DFT results

| crystal | case | functional | remark | result |
|---|---|---|---|---|
| a-InGaZnO (In:Ga:Zn = 2:1:2) | O atom (neighbours Zn at 1.99 Å (which has 4 O), In at 2.05 Å (4 O), In at 2.12 Å (5 O), Zn at 2.12 Å (4 O); 3.0 Å from the defect) at an O vacancy (charge 0; the missing O was bonded to 1 In, 1 Ga and 1 Zn; nearest metals Ga at 1.6 Å, Zn at 1.6 Å, In at 2.0 Å, In at 3.5 Å and Ga at 3.6 Å), broadening of 1 eV, energy axis shifted so the ZnO peak matches experiment | LAK with a full core hole on r²SCAN geometries | not checked against measurements; a learned potential made the glass | X-ray absorption cross-section σ at O K-edge peak 1 of 2 0.79 Mb; O K-edge XANES peak height (absolute cross section, 2nd of 2 peaks) 0.70 Mb |
| wurtzite aluminum nitride | Se_N center, charge state +1, free-carrier scattering neglected, directionally averaged | PBEsol (partly with r²SCAN force constants) + T-matrix and Boltzmann transport | the same calculation in r2SCAN missed its lab check on dopants that give free carriers; the defect's scattering is probably a little low | κL at 300 K with 1 × 10¹⁷ defects/cm³ 311 W/(m·K); lattice thermal conductivity (LTC) with 1 × 10^18 defects/cm^3 at T = 300 K 299 W/(m·K); phonon thermal conductivity at 300 K and a defect density of 1 × 10¹⁹ cm⁻³ 240 W/(m·K); kph (300 K, defect conc. 1e20 cm⁻³) 118 W/(m·K); 300 K lattice thermal conductivity at a defect density of 1E21 cm-3 37.8 W/(m·K) |